DFT results

| compound | symmetry | system | method | remark | result |
|---|---|---|---|---|---|
| bond-breaking step that turns adsorbed Al(CH$_3$)F into adsorbed Al(CH$_3$) plus fluorine adatom on Al/Ir-terminated IrAl(110) | - | - | rev-vdW-DF2 | this method puts whole depositions too far uphill | reaction energy E$_{rxn}$, non-interacting separate adsorbates 0.84 eV |
| amorphous SiO$_2$ with an areal OH density of 4.1 groups/nm² | - | reaction O-H* + (O)2Si(OEt)2* → (O)3Si(OEt)* + EtOH (later ligand exchange; following O-H* + Si(OEt)4 → O-Si(OEt)3* + EtOH and then O-H* + O-Si(OEt)3* → (O)2Si(OEt)2* + EtOH; the grafted Si is bonded to two O of the surface), 1.45 nm² supercell | ωB97M-V//r2SCAN+rVV10 | r2SCAN+rVV10 missed its lab check on barriers; may be largely strain; one patch of a glass that a learned potential made | activation energy barrier (E$_a$) 1.80 eV; activation energy of the reverse reaction starting from the adsorbed products 0.88 eV |
| a free-standing (100) film of 6 cation layers cut from polar orthorhombic (Pca21) ZrO2 | - | polar axis c, with 3 H2O taken up on each face per 26 Å² cell | LDA on r2SCAN+rVV10 geometries | not checked against measurements | relative energy ΔE taking the bulk m-phase (P21/c) and isolated H$_2$O at 0 K as zero -237.7 meV per cation; total energy of the corresponding bulk phase relative to the bulk m-phase (P21/c) 40.1 meV per cation |
| Mg-Hf co-doped wurtzite GaN with 25% Mg and 25% Hf on the cation sites | - | cell and ions relaxed to zero stress, single Ga$_{24}$Mg$_{12}$Hf$_{12}$N$_{48}$ SQS cell | DFT-r2SCAN | not checked against measurements | √(C$_{33}$^D/ρ) 5.86 km/s |
| aqueous-phase Ge–Cl hydrolysis of Ge(OH)$_3$-Cl by H2O | - | associative reaction in pure water with 3 more waters included explicitly | PBE0-D3(BJ)/SMD//B3LYP-D4 | this method missed its lab check | Gibbs free energy barrier at 25 °C (largest rise from the reactants or any preceding minimum) 25.1 kJ/mol; log10(k$_{Eyring}$/s⁻¹) per bond at 25 °C in pure water 8.4 |
| single Rh adatom at an Zn-substituted A-type step of Rh(111), with every second edge atom replaced by Zn | - | - | transition-state theory on RPBE with PBEsol's prefactor | the same calculation in r2SCAN+rVV10 missed its lab check on barriers; the added element's arrangement is assumed | hopping rate per path for step descent at 25 °C 0.020 s⁻¹; hopping rate per path for step descent at 100 °C 13 s⁻¹; hopping rate per path for step descent at 250 °C 23000 s⁻¹; hopping rate per path for step descent at 400 °C 1.4e+06 s⁻¹ |
| otherwise clean Si(001)-2×1, with one Ga atom just under the site | - | reaction H* + H* → H2(g) (recombinative desorption) at neighbouring atoms of two dimers in one row (Si-H and Si-H), 2.36 nm² cell | transition-state theory on RPBE//r2SCAN+rVV10 | r2SCAN+rVV10 missed its lab check on barriers; a bare dimer is flat rather than buckled in some state | log10(k/s⁻¹) at 400 °C -0.2; log10(k/s⁻¹) at 600 °C 3.2; log10(k/s⁻¹) at 800 °C 5.3; log10(k/s⁻¹) at 1000 °C 6.7 |
| LiF(100) | - | reaction Li* + F* + SiH4(g) → Li vacancy + LiH(g) + SiH3F(g) at a top Li atom (originally bonded to 5 F), 1.18 nm² supercell | RPBE//r2SCAN+rVV10 | r2SCAN+rVV10 missed its lab check on which materials etch | energy of the overall reaction per atom removed 4.35 eV |
| ZrO$_2$ with the monoclinic P21/c structure and 12.5% cationic substitution by Si | - | cell and ions relaxed to zero stress, single Zr$_{28}$Si$_4$O$_{64}$ SQS cell | r2SCAN+rVV10 | not checked against measurements; the monoclinic phase is strongly distorted; a more distorted form of the stress-free monoclinic phase is lower | minimum pseudocubic lattice parameter 5.059 angstrom; intermediate edge length of the pseudocubic cell 5.115 angstrom; longest pseudocubic lattice parameter 5.347 angstrom |
| amorphous In-Ga-Zn oxide (In:Ga:Zn = 10:1:1) | - | O atom (bonded to 2 In, 1 Ga and 1 Zn at 1.83 to 2.33 Å), defect-free, quenched sample 2 | HSE06 on r2SCAN geometries | such values missed their lab check; a learned potential made the glass | NQCC C_Q for ¹⁷O 3.61 MHz |
| diamond cubic elemental silicon | Fd-3m, #227 | complex of Cu at an interstitial site and substitutional Zn, most stable configuration of each charge state | DD-r2SCAN | - | acceptor ionization energy (-/0) 0.36 eV; dε(0/-1)/dP, referenced to the VBM -5 meV/GPa; ∂(E$_{CBM}$ − ε(0/-1))/∂P -12 meV/GPa |
| gaseous TaBr4⁻ | - | triplet, anion of: tantalum tetrabromide | r2SCAN-D4//ωB97X-D3(BJ) | the singlet is spin-contaminated, so the true gap is probably about twice this | S–T gap E$_{singlet}$ − E$_{triplet}$ (without ZPVE) 0.33 eV |
| SiH$_3$ neutral loss (Rh(SiH$_3$)(CO)$_4$⁻ → Rh(CO)$_4$⁻, gas phase) | - | - | ωB97M-V//ωB97X-D3(BJ) | not checked against measurements; far from the other functionals | E$_{diss}$ at 0 K 1.03 eV |
| the gas-phase dissociative electron attachment e⁻ + PdMe → Pd⁻ + CH3 | - | - | PBE0-D3(BJ)//ωB97X-D3(BJ) | not checked against measurements | 0 K thermochemical limit for the reaction 1.33 eV |
| SiO$_2$ layer on Si(001) | - | Si dangling bond (backed by three Si, a model of the Pb1 centre) near the interface, 0.6 Å into the Si from interface 2, total charge 0, reaction: Si• + H2 → Si-H + H | DFT-HSE06 | one path at one site in one model; the products have a lower arrangement; this method missed its lab check | final-state energy relative to the isolated neutral dangling bond and gas-phase H$_2$ 1.15 eV |
| [Pb(NH$_3$)$_6$]²⁺(aq) | - | distorted pentagonal pyramidal, singlet | B3LYP-D4/C-PCM with no outer waters | - | harmonic wavenumber of the highest-frequency mode 3584 cm^-1 |
| gas-phase reaction [W(OEt)5]2 → 2 W(OEt)5 | - | - | r2SCAN-D4//PBE0-D3(BJ) | not checked against measurements; a ground state's spin is unsure | reaction enthalpy for dissociation at 298 K 153.0 kJ/mol |
| organosilicate glass (SiCOH) with one methyl group to three Si (modelled as Si30C10O55H30) | - | reaction Si-CH3 + HCl → Si-Cl + CH4 of one molecule with one Si-CH3 bond, at one 1.83 Å bond picked as typical, with the attacked Si bonded to 3 O and 1 C, and the leaving C to 3 H and 1 Si at angles of 109°, 111° and 112° to the bond, in the product | r2SCAN+rVV10 | the glass is a bond-switching model | atoms-in-molecules (AIM) charge on the Si undergoing attack 3.20 e; QTAIM charge of the molecule's Cl atom -0.76 e |
| amorphous In-Ga oxide (In:Ga = 1:5) | - | O atom (neighbours Ga at 1.81 Å (which has 5 O), Ga at 1.89 Å (3 O), Ga at 2.09 Å (5 O); 3.28 Å from the defect) at an O vacancy holding one H (charge 0; as H on metal; the missing O was bonded to 3 Ga; nearest metals Ga at 1.9 Å, Ga at 1.9 Å, Ga at 2.0 Å, Ga at 3.1 Å and Ga at 3.6 Å) | HSE06 on r2SCAN geometries | a learned potential made the glass; this form is never the stable one in HSE06 | site-projected s spin magnetisation (PAW sphere) 0.004 electrons; atomic p spin population (PAW sphere) 0.047 electrons |
| amorphous 2:3:1 indium-gallium-zinc oxide | - | O atom (bonded to 1 In and 2 Ga; to 1 In and 3 Ga without the defect; 2.50 Å from the defect) at interstitial H (charge -1; as H on metal; nearest metals Ga at 1.5 Å, Ga at 1.9 Å, Ga at 3.1 Å, Ga at 3.6 Å and In at 3.8 Å) | DFT-r2SCAN | such values missed their lab check; a learned potential made the glass; usually not the lowest form at this charge; includes a lasting rearrangement of the glass | NQCC C_Q for ¹⁷O 2.62 MHz; η$_Q$ 0.28 |
| Si$_{0.5}$Ge$_{0.5}$(100) 2×1 with a single H bonded to each dimer atom | - | etch step Cl2(g) → Cl (on a further Si) + Cl (on a further Si), with the surface's Ge-Si and Ge-Si parted (the first reaction of Cl2 near the Ge-Ge back bond of (*Ge)2(*SiH)GeH), 1.22 nm² supercell | HSE06-D3(BJ)//r2SCAN+rVV10 | r2SCAN+rVV10 missed its lab check on barriers; a lower path may exist; another bond may react more easily; one random arrangement of the alloy; the path was followed in a higher electronic state | E$_a$ from the adsorbed state 0.56 eV; energy of the TS referenced to the separated reactants 0.26 eV; E$_a$,rev (from an intermediate) 2.12 eV; overall activation barrier (maximum energy increase from any state to a subsequent one) 0.61 eV |
| In-Ga-O in the amorphous phase (In:Ga at. ratio 1:1) | - | O atom (bonded to 1 In and 2 Ga; 2.76 Å from the defect) at interstitial H (charge -1; as H on metal; nearest metals Ga at 1.5 Å, In at 1.9 Å, In at 3.1 Å, Ga at 3.2 Å and Ga at 3.2 Å) | DFT-r2SCAN | not checked against measurements; a learned potential made the glass; usually not the lowest form at this charge; without the cell's charged background, about 0.2 eV higher per unit of positive charge; with the core hole its sign may differ | O 1s binding energy shift without final-state effects, relative to the O average in the defect-free film 0.07 eV; O 1s binding energy shift without final-state effects, relative to the same atom in the absence of the defect 0.10 eV |
| BCl$_3$* → BCl$_2$* + Cl* on Ir(111) | - | - | rev-vdW-DF2 | this method missed its lab check | reaction barrier measured from the adsorbed reactant 0.10 eV; transition-state energy referenced to the vapour-phase reactant -1.15 eV |
| the aqueous equilibrium [WO2F2(H2O)2] ⇌ [WO2F2(OH)(H2O)]⁻ + H⁺ | - | - | PBE0-D3(BJ)/SMD//B3LYP-D4 with 12 explicit outer waters | the same calculation in ωB97M-V/SMD missed its lab check; the method's mean absolute error on like measurements is 2.2 log units | dissociation constant (pKa, 25 °C) 1.8 |